Computed values

When the reaction O-H* + Ru(tmm)(CO)3 → O-Ru(CO)3(tmm·H)* (Ru(tmm)(CO)3 = tricarbonyl(trimethylenemethane)ruthenium) at a full inhibitor layer of butylphosphonic acid (bound by BuPO3H2 + OH* → PC4H10O3* + H2O; 3.4 per nm²) on amorphous TiO2 with 4.1 OH per nm² (1.46 nm² cell, gas at 10 Pa) is calculated with transition-state theory on r2SCAN+rVV10 (remark: not checked against measurements; from a constrained structure, not a true saddle; one patch of a glass that a learned potential made; with estimated vibrations), the base-10 logarithm of the Arrhenius A factor for reaction from the adsorbed precursor state in s⁻¹ at 250 °C is 12.7 and the log10 of the rate constant from the adsorbed state in s⁻¹ at 250 °C is -43.7.
We ran r2SCAN+rVV10//rev-vdW-DF2 on the reaction Ru(Me-amd)2(CO)2(g) + 4 Zn(C2H5)2(g) → Ru(s) + 4 Zn(g) + 10 C2H4(g) + 4 HCN(g) + 2 CO(g) + 7 H2(g) (Me-amd: N,N'-dimethylacetamidinate) (remark: this method missed its lab check, putting depositions too far uphill) and found that its ΔEel for the reaction is 21.54 eV, its thermodynamic driving force as ΔG of reaction at 200 °C, each gas at 1 bar is 5.18 eV, its thermodynamic driving force as ΔG of reaction at 300 °C, each gas at 1 bar is 2.27 eV and its thermodynamic driving force as ΔG of reaction at 400 °C, each gas at 1 bar is -0.64 eV.
When acetylacetone (enol) adsorbed on a free sheet of graphene (molecularly adsorbed at 0.77 per nm²) is calculated with r2SCAN+rVV10, the electronic adsorption energy ΔE_ads, exothermic negative is -0.56 eV.
When *SiBr2Cl2 → *SiBrCl2 + *Br on TaSi2(10-12) (Si-terminated) is calculated with harmonic transition-state theory on RPBE//rev-vdW-DF2 (remark: the reactant is unbound in this method, so this means little), the log10 of the forward rate constant in s⁻¹ at 200 °C is 6.2, the log10 of the forward rate constant in s⁻¹ at 300 °C is 7.3 and the log10 of the forward rate constant in s⁻¹ at 400 °C is 8.1.
We ran transition-state theory on rev-vdW-DF2//r2SCAN+rVV10 on the reaction O-H* + SiHCl3 → O-SiCl3* + H2 on amorphous SiO2 with 4.1 OH per nm² (1.45 nm² cell, gas at 10 Pa) (remark: this method missed its lab check on sticking probabilities; one patch of a glass that a learned potential made; the slab has a lower form; with estimated vibrations) and found that its log₁₀ of the net reaction rate per surface site (s⁻¹) at 150 °C, side reactions ignored is -9.6, its log₁₀ of the net reaction rate per surface site (s⁻¹) at 250 °C, side reactions ignored is -8.1, its log₁₀ of the net reaction rate per surface site (s⁻¹) at 350 °C, side reactions ignored is -7.1 and its log₁₀ of the net reaction rate per surface site (s⁻¹) at 450 °C, side reactions ignored is -6.3.
We ran PBEsol on r2SCAN geometries on substitutional mercury on an palladium site in a-Pd78Cu6Si16 (unweighted average over sites) (remark: not checked against measurements; a learned potential made the glass) and found that its substitutional formation energy referenced to bulk Hg and bulk Pd is 0.40 eV.
We ran DFT (r2SCAN) on a hydroxyl's O at interstitial H (charge -1; with two electrons trapped on metals) in amorphous InGaZnO_x (In/Ga/Zn molar ratio 5/1/6) (remark: such values missed their lab check; a learned potential made the glass; most sites may ionize in a larger cell; some sites aren't minima in HSE06; most sites include a lasting rearrangement of the glass; most sites are probably less stable than at charge +1) and found that its ¹⁷O NMR quadrupolar coupling magnitude abs(C_Q), averaged over 16 sites is 5.22 MHz, its minimum magnitude of the ¹⁷O quadrupolar coupling constant C_Q over 16 sites is 2.79 MHz, its maximum magnitude of the ¹⁷O quadrupolar coupling constant C_Q over 16 sites is 6.66 MHz, its site-to-site variation in the absolute ¹⁷O quadrupole coupling constant C_Q (1σ, 16 sites) is 1.14 MHz, its ¹⁷O C_Q magnitude (mean of the 4 sites with 2 In and 1 Zn neighbors) is 5.13 MHz and its ¹⁷O C_Q magnitude (mean of the 5 sites with 1 In and 1 Zn neighbors) is 5.44 MHz.
We ran hybrid DFT (HSE06) on the H interstitial in diamond cubic Si [Fd-3m, #227] (in the most stable geometry along its diffusion pathway) (remark: the same calculation in r2SCAN missed its lab check) and found that its relaxation volume (charge state +1, electron reservoir at the VBM) is 9.3 Å³ and its defect relaxation volume in charge state +1 at EF = E_CBM is 6.4 Å³.